crystal & space group & theory & remark & lattice constant a [Å] \\
\hline
Hg & No. 194 & DFT (PBEsol) & doubtful & 3.244 \\